DFT results

Calculations on the (103) surface of tetragonal BaMn₂Ge₂ (No. 139) (Mn-terminated, with Ge beneath) with r²SCAN yield a scalar surface stress ½ Tr f (positive if tensile) of 0.5 N/m.